When NbCuZnAl [Pmmm] is calculated with DFT-r2SCAN, the field gradient Vzz (Nb) is 1.14 ×10²¹ V/m², the field gradient's asymmetry (Nb) is 0.46, the quadrupole coupling size (Nb) is 8.85 MHz, the highest NQR line (Nb) is 1.45 MHz, the field gradient Vzz (Cu) is 4.80 ×10²¹ V/m² and the field gradient's asymmetry (Cu) is 0.23.
When MgAg14Al [Amm2] is calculated with DFT-r2SCAN, the field gradient Vzz (Al) is -0.49 ×10²¹ V/m², the field gradient's asymmetry (Al) is 0.70, the quadrupole coupling size (Al) is 1.73 MHz and the highest NQR line (Al) is 0.482 MHz.